Formula & Case & Method & Remark & Result \\
\hline
bare Cu(111) & reaction [C3H4F3S]* + HfCl4 → Cl* + [C3H4F3S]HfCl3 at a full inhibitor layer of CF3C2H4SH (bound by CF3C2H4SH → C3H4SF3* + ½ H2; 6.1 per nm²), less one molecule per cell,, 1.48 nm² cell, gas at 10 Pa & transition-state theory on rev-vdW-DF2//r²SCAN+rVV10 & not checked against measurements; from a constrained structure, not a true saddle; the reference layer relaxed to a lower form; the separated products may be too high; with estimated vibrations & log10 of the net rate per site in s⁻¹, ignoring competing reactions (150 °C) -24.3; log10 of the net rate per site in s⁻¹, ignoring competing reactions (250 °C) -19.6; log10 of the net rate per site in s⁻¹, ignoring competing reactions (350 °C) -16.4 \\
amorphous HfO2 with 6.7 OH per nm² & HfCl4 adsorbed on a full inhibitor layer of hexafluoroacetylacetone (enol) (bound by Hhfac + OH* → C5HO2F6* + H2O; 2.5 per nm²), less one molecule per cell,, 1.19 nm² cell & r²SCAN+rVV10 & one patch of a glass that a learned potential made; the reference layer relaxed to a lower form & shortest distance from the molecule's Cl to the surface's H 2.03 Å; shortest distance from the molecule's Hf to the surface's O 2.10 Å; height of the precursor's Hf above the undisturbed layer's top heavy atom -4.5 Å; net Bader charge of the adsorbed molecule -0.14 e \\
a-SiO$_{2}$ with an OH site density of 4.1 sites/nm² & reaction O-H* + HfCl4 → O-HfCl3* + HCl at a full inhibitor layer of benzoic acid (bound by PhCOOH + OH* → C7H5O2* + H2O; 3.4 per nm²), A = 1.45 nm², P = 10 Pa & transition-state theory on rev-vdW-DF2//r²SCAN+rVV10 & not checked against measurements; one patch of a glass that a learned potential made; the slab has a lower form; with estimated vibrations & log10 of the net rate per site in s⁻¹, ignoring competing reactions (150 °C) -13.8; log10 of the net rate per site in s⁻¹, ignoring competing reactions (250 °C) -11.4; log10 of the net rate per site in s⁻¹, ignoring competing reactions (350 °C) -9.7 \\
TiN(100) (clean surface) & reaction GaCl3 → GaCl2* + Cl* at a full inhibitor layer of aniline (bound by aniline → C6H6N* + ½ H2; 4.5 per nm²), in-plane cell area 1.78 nm² & rev-vdW-DF2//r²SCAN+rVV10 & not checked against measurements; from a constrained structure, not a true saddle; other bonds change too; the top may be a constrained point on the way into the layer & transition-state energy (relative to the separated reactants) 0.40 eV; shift of the transition-state energy by the inhibitor (inhibited less uninhibited surface, each at its best site) 3.20 eV \\
clean Ru(0001) & reaction NiCp2 → C10H9Ni* + H* (by C-H scission; NiCp2 = bis(cyclopentadienyl)nickel) at a full inhibitor layer of aniline (bound by aniline → C6H6N* + ½ H2; 1.9 per nm²), in-plane cell area 1.57 nm² & rev-vdW-DF2//r²SCAN+rVV10 & not checked against measurements; the top may be a constrained point on the way into the layer & transition-state energy (relative to the separated reactants) -0.53 eV; shift of the transition-state energy by the inhibitor (inhibited less uninhibited surface, each at its best site) 3.11 eV \\
clean W(110) & MoCl5 adsorbed on a full inhibitor layer of butanethiol (bound by BuSH → C4H9S* + ½ H2; 6.1 per nm²), less one molecule per cell,, A = 1.48 nm², P = 10 Pa & transition-state theory on r²SCAN+rVV10 & not checked against measurements; it binds more strongly between the inhibitors; the adsorbed precursor is ionized, so this holds only at about one per cell; the reference layer relaxed to a lower form; with estimated vibrations & log10 of the equilibrium fractional coverage by the intact molecule, ignoring reactions (400 °C) 0.0 \\
amorphous MoO3 with 4.1 OH per nm² (a model of molybdenum's native oxide) & reaction O-H* + Ru(tmm)(CO)3 → O-Ru(CO)3(tmm·H)* (Ru(tmm)(CO)3 = tricarbonyl(trimethylenemethane)ruthenium) at a full inhibitor layer of bis(dimethylamino)dimethylsilane (bound by SiMe2(NMe2)2 + H* → SiC4H12N* + C2H7N; 2.0 per nm²), less one molecule per cell,, 1.46 nm² cell, gas at 10 Pa & transition-state theory on r²SCAN+rVV10 & not checked against measurements; an unconfirmed saddle; one patch of a glass that a learned potential made; with estimated vibrations & Arrhenius activation energy of the reaction from the adsorbed state (250 °C) 1.24 eV; log10 of the prefactor of the reaction from the adsorbed state in s⁻¹ (250 °C) 12.2; log10 of the rate constant of the reaction from the adsorbed state in s⁻¹ (250 °C) 0.2; log10 of the reverse rate constant in s⁻¹ (250 °C) -4.7; log10 of the reaction probability per collision (250 °C) -10.1 \\
clean Pt(111) & reaction MoO2(acac)2 → MoO2(acac)* + acac* (MoO2(acac)2 = bis(acetylacetonato)dioxomolybdenum), in-plane cell area 1.67 nm² & optB88-vdW//r²SCAN+rVV10 & r2SCAN+rVV10 missed its lab check on barriers; a lower path may exist; a structure isn't fully relaxed; its electronic state is in doubt; the saddle covers only part of the step & transition-state energy (relative to the separated reactants) -0.32 eV \\